Simulation summary

crystal	symmetry	system	functional	substitution energy [eV]
ScCoAl5 intermetallic	#123	iron substitutional on cobalt, 1 out of 4	DFT (r2SCAN)	0.8